DFT results

When a Ga atom (bonded to 4 O; 3.50 Å from the defect) at an O vacancy holding one H (charge -1; as H on metal; the missing O was bonded to 3 Ga; nearest metals Ga at 1.8 Å, Ga at 1.8 Å, Ga at 2.6 Å, Ga at 3.4 Å and Ga at 3.5 Å) in amorphous oxide of In and Ga in the atomic ratio 1:5 is calculated with HSE06 on r2SCAN geometries (remark: such values missed their lab check; a learned potential made the glass; metals trap two of the electrons, and in HSE06 such forms are almost never as stable as charge +1; includes a lasting rearrangement of the glass), the ⁷¹Ga quadrupolar coupling constant C_Q is 19.2 MHz.